Relaxed structures from a DFT study of CH4 adsorbed on bare diamond(100), with symmetric dimers (2×1)

They can include metastable forms and reference structures, such as a clean host or a free molecule. Learned potentials proposed many of the starting structures, and made any amorphous part.

A slab (C129H20), relaxed in r2SCAN+rVV10 with the first 64 atoms held:
149
Lattice="10.0616 0 0 0 10.0616 0 0 0 24" pbc="T T F"
H 0.001 0.067 5
H 2.516 0.067 5
H 5.032 0.066 5
H 7.547 0.067 5
H 0.001 2.549 5.038
H 2.516 2.549 5.038
H 5.032 2.549 5.038
H 7.547 2.549 5.038
H 0 5.096 5.001
H 2.516 5.096 5.001
H 5.031 5.096 5.001
H 7.546 5.096 5.001
H 0 7.579 5.038
H 2.516 7.579 5.038
H 5.031 7.579 5.038
H 7.546 7.579 5.038
C 0.001 0.481 6.013
C 2.516 0.481 6.013
C 5.032 0.481 6.013
C 7.547 0.481 6.013
C 0.001 2.103 6.038
C 2.516 2.103 6.038
C 5.032 2.103 6.038
C 7.547 2.103 6.038
C 0.001 5.511 6.014
C 2.516 5.511 6.014
C 5.031 5.511 6.014
C 7.547 5.511 6.014
C 0 7.133 6.038
C 2.516 7.133 6.038
C 5.031 7.133 6.038
C 7.547 7.133 6.038
C 1.258 0.115 6.818
C 3.774 0.115 6.818
C 6.289 0.115 6.818
C 8.805 0.115 6.818
C 1.258 5.146 6.818
C 3.774 5.146 6.818
C 6.289 5.146 6.818
C 8.804 5.146 6.818
C 1.258 2.451 6.853
C 3.774 2.451 6.853
C 6.289 2.451 6.853
C 8.805 2.451 6.853
C 1.258 7.481 6.852
C 3.774 7.481 6.853
C 6.289 7.481 6.853
C 8.804 7.481 6.853
C 1.258 3.819 7.641
C 3.774 3.819 7.641
C 6.289 3.819 7.641
C 8.804 3.819 7.641
C 1.258 8.85 7.641
C 3.774 8.85 7.641
C 6.289 8.85 7.641
C 8.804 8.85 7.641
C 1.258 1.255 7.83
C 3.774 1.255 7.829
C 6.289 1.255 7.83
C 8.805 1.255 7.829
C 1.258 6.286 7.829
C 3.774 6.286 7.83
C 6.289 6.286 7.83
C 8.804 6.286 7.83
C 0 3.821 8.565
C 2.516 3.821 8.565
C 5.031 3.821 8.566
C 7.547 3.821 8.566
C 0.001 8.851 8.565
C 2.516 8.852 8.565
C 5.031 8.852 8.565
C 7.547 8.852 8.565
C 0.001 1.258 8.681
C 2.516 1.258 8.681
C 5.031 1.258 8.681
C 7.547 1.257 8.681
C 0.001 6.288 8.681
C 2.516 6.288 8.681
C 5.031 6.288 8.682
C 7.547 6.288 8.682
C 0.001 2.565 9.438
C 2.516 2.564 9.438
C 5.031 2.565 9.438
C 7.547 2.564 9.438
C 0.001 7.595 9.438
C 2.516 7.595 9.438
C 5.031 7.595 9.438
C 7.547 7.596 9.438
C 0.001 0.014 9.601
C 2.516 0.014 9.601
C 5.031 0.014 9.601
C 7.547 0.014 9.601
C 0 5.045 9.601
C 2.516 5.045 9.601
C 5.031 5.045 9.601
C 7.547 5.045 9.601
C 1.258 2.567 10.275
C 3.774 2.567 10.275
C 6.289 2.565 10.275
C 8.805 2.565 10.275
C 1.258 7.597 10.275
C 3.774 7.597 10.275
C 6.289 7.598 10.275
C 8.805 7.598 10.275
C 1.258 0.014 10.543
C 3.774 0.014 10.544
C 6.289 0.014 10.543
C 8.805 0.014 10.543
C 1.258 5.045 10.544
C 3.774 5.045 10.544
C 6.289 5.045 10.544
C 8.804 5.045 10.544
C 1.258 1.377 11.329
C 3.773 1.377 11.329
C 6.289 1.377 11.328
C 8.805 1.377 11.327
C 1.258 6.408 11.329
C 3.774 6.408 11.329
C 6.289 6.409 11.329
C 8.804 6.409 11.329
C 1.258 3.708 11.354
C 3.774 3.708 11.354
C 6.289 3.707 11.354
C 8.804 3.708 11.353
C 1.258 8.739 11.353
C 3.773 8.739 11.353
C 6.289 8.739 11.352
C 8.805 8.739 11.352
C 0 1.849 12.01
C 2.516 1.849 12.011
C 5.031 1.849 12.01
C 7.547 1.847 12.013
C 0 3.224 12.027
C 2.516 3.224 12.026
C 5.032 3.224 12.027
C 7.547 3.22 12.021
C 0 6.881 12.011
C 2.516 6.88 12.011
C 5.032 6.881 12.012
C 7.547 6.885 12.005
C 0.001 8.255 12.025
C 2.516 8.255 12.026
C 5.031 8.255 12.025
C 7.547 8.258 12.028
H 6.784 5.049 14.246
H 8.565 5.055 14.199
C 7.691 5.105 14.847
H 7.703 6.046 15.393
H 7.713 4.268 15.541

A slab (C129H20), relaxed in r2SCAN+rVV10 with the first 64 atoms held:
149
Lattice="10.0616 0 0 0 10.0616 0 0 0 24" pbc="T T F"
H 0.001 0.067 5
H 2.516 0.067 5
H 5.032 0.066 5
H 7.547 0.067 5
H 0.001 2.549 5.038
H 2.516 2.549 5.038
H 5.032 2.549 5.038
H 7.547 2.549 5.038
H 0 5.096 5.001
H 2.516 5.096 5.001
H 5.031 5.096 5.001
H 7.546 5.096 5.001
H 0 7.579 5.038
H 2.516 7.579 5.038
H 5.031 7.579 5.038
H 7.546 7.579 5.038
C 0.001 0.481 6.013
C 2.516 0.481 6.013
C 5.032 0.481 6.013
C 7.547 0.481 6.013
C 0.001 2.103 6.038
C 2.516 2.103 6.038
C 5.032 2.103 6.038
C 7.547 2.103 6.038
C 0.001 5.511 6.014
C 2.516 5.511 6.014
C 5.031 5.511 6.014
C 7.547 5.511 6.014
C 0 7.133 6.038
C 2.516 7.133 6.038
C 5.031 7.133 6.038
C 7.547 7.133 6.038
C 1.258 0.115 6.818
C 3.774 0.115 6.818
C 6.289 0.115 6.818
C 8.805 0.115 6.818
C 1.258 5.146 6.818
C 3.774 5.146 6.818
C 6.289 5.146 6.818
C 8.804 5.146 6.818
C 1.258 2.451 6.853
C 3.774 2.451 6.853
C 6.289 2.451 6.853
C 8.805 2.451 6.853
C 1.258 7.481 6.852
C 3.774 7.481 6.853
C 6.289 7.481 6.853
C 8.804 7.481 6.853
C 1.258 3.819 7.641
C 3.774 3.819 7.641
C 6.289 3.819 7.641
C 8.804 3.819 7.641
C 1.258 8.85 7.641
C 3.774 8.85 7.641
C 6.289 8.85 7.641
C 8.804 8.85 7.641
C 1.258 1.255 7.83
C 3.774 1.255 7.829
C 6.289 1.255 7.83
C 8.805 1.255 7.829
C 1.258 6.286 7.829
C 3.774 6.286 7.83
C 6.289 6.286 7.83
C 8.804 6.286 7.83
C 0 3.821 8.565
C 2.516 3.821 8.565
C 5.032 3.821 8.565
C 7.546 3.821 8.565
C 0 8.851 8.565
C 2.516 8.851 8.565
C 5.031 8.852 8.565
C 7.547 8.852 8.565
C 0.001 1.257 8.681
C 2.516 1.258 8.681
C 5.031 1.257 8.681
C 7.547 1.257 8.681
C 0 6.288 8.681
C 2.516 6.288 8.681
C 5.032 6.288 8.682
C 7.546 6.288 8.682
C 0 2.565 9.438
C 2.516 2.565 9.438
C 5.031 2.564 9.438
C 7.547 2.564 9.438
C 0 7.595 9.438
C 2.516 7.595 9.438
C 5.032 7.596 9.438
C 7.547 7.596 9.438
C 0.001 0.014 9.601
C 2.516 0.014 9.601
C 5.031 0.014 9.601
C 7.547 0.014 9.601
C 0 5.045 9.601
C 2.516 5.045 9.6
C 5.031 5.045 9.601
C 7.547 5.045 9.601
C 1.258 2.567 10.274
C 3.774 2.567 10.275
C 6.289 2.566 10.275
C 8.804 2.567 10.275
C 1.258 7.596 10.275
C 3.774 7.597 10.275
C 6.289 7.597 10.275
C 8.804 7.597 10.275
C 1.258 0.014 10.544
C 3.773 0.014 10.544
C 6.289 0.014 10.544
C 8.805 0.014 10.544
C 1.258 5.045 10.543
C 3.774 5.045 10.543
C 6.289 5.045 10.544
C 8.804 5.045 10.543
C 1.258 1.378 11.329
C 3.773 1.378 11.329
C 6.289 1.377 11.329
C 8.805 1.378 11.329
C 1.258 6.408 11.327
C 3.774 6.408 11.328
C 6.289 6.408 11.329
C 8.804 6.408 11.328
C 1.258 3.708 11.352
C 3.774 3.708 11.353
C 6.289 3.708 11.353
C 8.804 3.708 11.353
C 1.258 8.739 11.354
C 3.773 8.739 11.354
C 6.289 8.739 11.354
C 8.805 8.739 11.354
C 5.031 1.85 12.011
C 7.547 1.85 12.011
C 0.001 1.851 12.009
C 2.516 1.852 12.008
C 0.001 3.225 12.026
C 2.516 3.226 12.027
C 5.031 3.224 12.025
C 7.547 3.224 12.025
C 0.001 6.879 12.011
C 2.516 6.878 12.012
C 5.031 6.88 12.01
C 7.547 6.88 12.01
C 0.001 8.253 12.024
C 2.516 8.252 12.023
C 5.031 8.255 12.026
C 7.547 8.255 12.026
H 0.63 0.211 14.195
H 2.394 0.077 14.377
C 1.434 9.949 14.855
H 1.333 8.884 15.056
H 1.378 0.448 15.786

A slab (C129H20), relaxed in r2SCAN+rVV10 with the first 64 atoms held:
149
Lattice="10.0616 0 0 0 10.0616 0 0 0 24" pbc="T T F"
H 0.001 0.067 5
H 2.516 0.067 5
H 5.032 0.066 5
H 7.547 0.067 5
H 0.001 2.549 5.038
H 2.516 2.549 5.038
H 5.032 2.549 5.038
H 7.547 2.549 5.038
H 0 5.096 5.001
H 2.516 5.096 5.001
H 5.031 5.096 5.001
H 7.546 5.096 5.001
H 0 7.579 5.038
H 2.516 7.579 5.038
H 5.031 7.579 5.038
H 7.546 7.579 5.038
C 0.001 0.481 6.013
C 2.516 0.481 6.013
C 5.032 0.481 6.013
C 7.547 0.481 6.013
C 0.001 2.103 6.038
C 2.516 2.103 6.038
C 5.032 2.103 6.038
C 7.547 2.103 6.038
C 0.001 5.511 6.014
C 2.516 5.511 6.014
C 5.031 5.511 6.014
C 7.547 5.511 6.014
C 0 7.133 6.038
C 2.516 7.133 6.038
C 5.031 7.133 6.038
C 7.547 7.133 6.038
C 1.258 0.115 6.818
C 3.774 0.115 6.818
C 6.289 0.115 6.818
C 8.805 0.115 6.818
C 1.258 5.146 6.818
C 3.774 5.146 6.818
C 6.289 5.146 6.818
C 8.804 5.146 6.818
C 1.258 2.451 6.853
C 3.774 2.451 6.853
C 6.289 2.451 6.853
C 8.805 2.451 6.853
C 1.258 7.481 6.852
C 3.774 7.481 6.853
C 6.289 7.481 6.853
C 8.804 7.481 6.853
C 1.258 3.819 7.641
C 3.774 3.819 7.641
C 6.289 3.819 7.641
C 8.804 3.819 7.641
C 1.258 8.85 7.641
C 3.774 8.85 7.641
C 6.289 8.85 7.641
C 8.804 8.85 7.641
C 1.258 1.255 7.83
C 3.774 1.255 7.829
C 6.289 1.255 7.83
C 8.805 1.255 7.829
C 1.258 6.286 7.829
C 3.774 6.286 7.83
C 6.289 6.286 7.83
C 8.804 6.286 7.83
C 0 3.821 8.565
C 2.516 3.821 8.565
C 5.031 3.821 8.566
C 7.547 3.821 8.565
C 0 8.851 8.565
C 2.516 8.852 8.565
C 5.031 8.852 8.565
C 7.547 8.852 8.565
C 0.001 1.258 8.681
C 2.516 1.258 8.681
C 5.031 1.257 8.681
C 7.547 1.258 8.681
C 0 6.288 8.681
C 2.516 6.288 8.681
C 5.031 6.288 8.682
C 7.547 6.288 8.682
C 0.001 2.564 9.438
C 2.516 2.565 9.438
C 5.031 2.564 9.438
C 7.547 2.565 9.438
C 0.001 7.595 9.438
C 2.516 7.595 9.438
C 5.031 7.596 9.438
C 7.547 7.595 9.438
C 0.001 0.014 9.601
C 2.516 0.014 9.601
C 5.031 0.014 9.601
C 7.547 0.014 9.601
C 0.001 5.045 9.601
C 2.516 5.045 9.601
C 5.031 5.045 9.601
C 7.547 5.045 9.601
C 1.258 2.567 10.275
C 3.773 2.566 10.275
C 6.289 2.565 10.275
C 8.804 2.566 10.275
C 1.258 7.597 10.275
C 3.773 7.598 10.275
C 6.289 7.598 10.275
C 8.804 7.597 10.275
C 1.258 0.014 10.544
C 3.773 0.014 10.543
C 6.289 0.014 10.543
C 8.805 0.014 10.544
C 1.258 5.045 10.544
C 3.774 5.045 10.544
C 6.289 5.045 10.544
C 8.804 5.045 10.544
C 1.258 1.377 11.329
C 3.774 1.377 11.328
C 6.289 1.377 11.327
C 8.805 1.377 11.329
C 1.258 6.408 11.329
C 3.774 6.409 11.329
C 6.289 6.409 11.329
C 8.804 6.408 11.329
C 1.258 3.708 11.354
C 3.774 3.708 11.354
C 6.289 3.708 11.354
C 8.804 3.708 11.354
C 1.258 8.739 11.353
C 3.773 8.739 11.353
C 6.289 8.739 11.352
C 8.805 8.739 11.354
C 0.001 1.85 12.01
C 2.516 1.849 12.01
C 5.031 1.847 12.013
C 7.547 1.849 12.011
C 0.001 3.224 12.026
C 2.516 3.224 12.027
C 5.031 3.22 12.021
C 7.546 3.223 12.026
C 0.001 6.88 12.011
C 2.516 6.88 12.011
C 5.031 6.884 12.006
C 7.546 6.881 12.011
C 0.001 8.255 12.026
C 2.516 8.255 12.025
C 5.031 8.257 12.028
C 7.547 8.255 12.025
H 6.362 5.132 14.183
H 4.586 5.068 14.299
C 5.519 4.967 14.852
H 5.582 3.965 15.272
H 5.545 5.708 15.648

A slab (C129H20), relaxed in r2SCAN+rVV10 with the first 64 atoms held:
149
Lattice="10.0616 0 0 0 10.0616 0 0 0 24" pbc="T T F"
H 0.001 0.067 5
H 2.516 0.067 5
H 5.032 0.066 5
H 7.547 0.067 5
H 0.001 2.549 5.038
H 2.516 2.549 5.038
H 5.032 2.549 5.038
H 7.547 2.549 5.038
H 0 5.096 5.001
H 2.516 5.096 5.001
H 5.031 5.096 5.001
H 7.546 5.096 5.001
H 0 7.579 5.038
H 2.516 7.579 5.038
H 5.031 7.579 5.038
H 7.546 7.579 5.038
C 0.001 0.481 6.013
C 2.516 0.481 6.013
C 5.032 0.481 6.013
C 7.547 0.481 6.013
C 0.001 2.103 6.038
C 2.516 2.103 6.038
C 5.032 2.103 6.038
C 7.547 2.103 6.038
C 0.001 5.511 6.014
C 2.516 5.511 6.014
C 5.031 5.511 6.014
C 7.547 5.511 6.014
C 0 7.133 6.038
C 2.516 7.133 6.038
C 5.031 7.133 6.038
C 7.547 7.133 6.038
C 1.258 0.115 6.818
C 3.774 0.115 6.818
C 6.289 0.115 6.818
C 8.805 0.115 6.818
C 1.258 5.146 6.818
C 3.774 5.146 6.818
C 6.289 5.146 6.818
C 8.804 5.146 6.818
C 1.258 2.451 6.853
C 3.774 2.451 6.853
C 6.289 2.451 6.853
C 8.805 2.451 6.853
C 1.258 7.481 6.852
C 3.774 7.481 6.853
C 6.289 7.481 6.853
C 8.804 7.481 6.853
C 1.258 3.819 7.641
C 3.774 3.819 7.641
C 6.289 3.819 7.641
C 8.804 3.819 7.641
C 1.258 8.85 7.641
C 3.774 8.85 7.641
C 6.289 8.85 7.641
C 8.804 8.85 7.641
C 1.258 1.255 7.83
C 3.774 1.255 7.829
C 6.289 1.255 7.83
C 8.805 1.255 7.829
C 1.258 6.286 7.829
C 3.774 6.286 7.83
C 6.289 6.286 7.83
C 8.804 6.286 7.83
C 0 3.821 8.565
C 2.516 3.821 8.565
C 5.031 3.821 8.566
C 7.547 3.821 8.565
C 0 8.851 8.565
C 2.516 8.852 8.565
C 5.031 8.852 8.565
C 7.547 8.852 8.565
C 0.001 1.258 8.681
C 2.516 1.258 8.681
C 5.031 1.257 8.681
C 7.547 1.258 8.681
C 0 6.288 8.681
C 2.516 6.288 8.681
C 5.031 6.288 8.682
C 7.547 6.288 8.682
C 0.001 2.565 9.438
C 2.516 2.565 9.438
C 5.031 2.564 9.438
C 7.547 2.565 9.438
C 0.001 7.595 9.438
C 2.516 7.595 9.438
C 5.031 7.596 9.438
C 7.547 7.595 9.438
C 0.001 0.014 9.601
C 2.516 0.014 9.601
C 5.031 0.014 9.601
C 7.547 0.014 9.601
C 0.001 5.045 9.601
C 2.516 5.045 9.601
C 5.031 5.045 9.601
C 7.547 5.045 9.601
C 1.258 2.567 10.275
C 3.773 2.566 10.275
C 6.289 2.565 10.275
C 8.805 2.566 10.275
C 1.258 7.597 10.275
C 3.773 7.598 10.275
C 6.289 7.598 10.275
C 8.804 7.597 10.275
C 1.258 0.014 10.544
C 3.773 0.014 10.543
C 6.289 0.014 10.543
C 8.805 0.014 10.544
C 1.258 5.045 10.544
C 3.774 5.045 10.544
C 6.289 5.045 10.544
C 8.804 5.045 10.544
C 1.258 1.377 11.329
C 3.774 1.377 11.328
C 6.289 1.377 11.327
C 8.805 1.377 11.329
C 1.258 6.408 11.329
C 3.774 6.409 11.329
C 6.289 6.409 11.329
C 8.804 6.408 11.329
C 1.258 3.708 11.354
C 3.774 3.708 11.353
C 6.289 3.708 11.354
C 8.804 3.708 11.354
C 1.258 8.739 11.353
C 3.773 8.739 11.353
C 6.289 8.739 11.352
C 8.805 8.739 11.353
C 0.001 1.849 12.01
C 2.516 1.849 12.01
C 5.031 1.847 12.012
C 7.547 1.849 12.01
C 0.001 3.224 12.026
C 2.516 3.224 12.027
C 5.032 3.22 12.022
C 7.546 3.223 12.026
C 0.001 6.88 12.011
C 2.516 6.88 12.011
C 5.031 6.884 12.006
C 7.546 6.881 12.011
C 0.001 8.255 12.026
C 2.516 8.255 12.025
C 5.031 8.258 12.028
C 7.547 8.256 12.025
H 6.418 5.086 14.156
H 4.642 5.055 14.297
C 5.58 5.049 14.851
H 5.643 4.136 15.44
H 5.617 5.919 15.504
